DFT results

HSE06 on r2SCAN+rVV10 geometries predicts that a Pca2_1 ZrO2 (100) slab in vacuum (6 cation layers) (polar axis c, 1×2 cell, bare) (remark: not checked against measurements; the k-mesh can miss a band edge) has an electron affinity (EA) based on the bulk conduction band edge, averaged over the top and bottom surfaces of 3.02 eV.
B2GP-PLYP-D3(BJ)//ωB97X-D3(BJ) gives the gas-phase dissociative ionization e⁻ + InMe(NH3) → In(NH3)⁺ + CH3 + 2 e⁻ (remark: not checked against measurements) a thermodynamic threshold energy at 0 K of 7.09 eV.
optB88-vdW//r2SCAN+rVV10 predicts that the reaction Ru(tmm)(CO)3 → Ru(tmm)(CO)2* + CO* (Ru(tmm)(CO)3 = tricarbonyl(trimethylenemethane)ruthenium) at a full inhibitor layer of hexanethiol (bound by HexSH → C6H13S* + ½ H2; 5.7 per nm²), less one molecule per cell, on bare Ru(0001) (1.57 nm² cell) (remark: not checked against measurements; the inhibitors move aside, over an unknown barrier) has an energy of the adsorbed products relative to the separated reactants of -0.73 eV.
r2SCAN+rVV10 with PBEsol's Born charges and ε∞ predicts that Ruddlesden-Popper Sr2TiO4 ((001) film clamped to the lattice of SrRuO3, space group I4/mmm, the ideal Ruddlesden-Popper cell's axes a ≤ b, single domain at 0 K and fixed strain) (remark: this method missed its lab check) has a cross-plane relative permittivity εr from the D–E chord between ±1 MV/cm of 18.0, an electric-field-induced polarisation normal to the film plane at 1 MV/cm of 1.51 μC/cm² and an electrostatic energy density stored at 1 MV/cm along the film normal of 0.75 J/cm³.
transition-state theory on optB88-vdW//r2SCAN+rVV10 predicts that the reaction [C2H5O]* + MoOCl4 → Cl* + [C2H5O]MoOCl3 at a full inhibitor layer of ethanol (bound by EtOH + OH* → C2H5O* + H2O; 3.4 per nm²) on amorphous SiO2 surface with an OH density of 4.1 nm⁻² (1.45 nm² cell, gas at 10 Pa) (remark: not checked against measurements; an unconfirmed saddle; one patch of a glass that a learned potential made; the slab has a lower form; with estimated vibrations) has a lg(r_net / s⁻¹) per site, competing pathways excluded, T = 250 °C of -3.6, a lg(r_net / s⁻¹) per site, competing pathways excluded, T = 400 °C of -3.1 and a lg(r_net / s⁻¹) per site, competing pathways excluded, T = 550 °C of -2.7.
r2SCAN+rVV10 gives the ligand transfer F* + AlCl(CH3)2 → CH3* + AlFCl(CH3), which hands CH3 to a top Hf atom (originally bonded to 5 F and 3 O; already with 1 CH3 in place of as many F) on fluorinated m-HfO2(-111) with 18.3 F/nm² (1.31 nm² cell) (remark: this method missed its lab check on barriers; a higher saddle may lie on the way; a lower path may exist; a surface atom is also pulled from its site; the barrier may be largely the molecule's release from another site; the product has a lower form; the starting surface has a lower form; the surface is metastable, as it has a lower form) an overall activation energy with desorption included, taken as the largest climb from any state to a later one of 2.86 eV.
r2SCAN+rVV10 gives tetragonal (P42/nmc) ZrO2 with Al on 3.12% of the cation sites, Gd on 3.12% of the cation sites and compensating vacancies on 1.56% of the O sites (stress-free, one quasi-random Zr30AlGdO63 cell) (remark: not checked against measurements) an average high-frequency dielectric constant ε∞ of 5.00.
r2SCAN+rVV10 predicts that a C atom (in C6H6N; bonded to H and 2 C, and to W of the surface; C-C 1.43 to 1.46 Å, C-surface W 2.49 Å) of the adsorbed product of the step aniline → NHPh* + H* (aniline dissociates at a bond to H) on bare W(110) (coverage 0.88 per nm²) (remark: the product may have lower forms) has a length of the C–H bond of 1.09 Å and a height above the topmost non-hydrogen atom of the adsorbate-free surface of 2.1 Å.